Crystal  Space group  Case  Functional  Remark  Result
CuLa2Si  R3m  (11-20)-oriented surface, 4.2 Å film  PET-OMAD-S (machine-learned potential)  -  surface energy 1.0 J/m2
SnSi5C3Ge3  Pmm2  neutral Sn_{Si} center (site 4 of 5), 48-atom cell, from the pure elements  LDA  doubtful: it includes the strain energy of another functional's geometry  formation energy 0.5 eV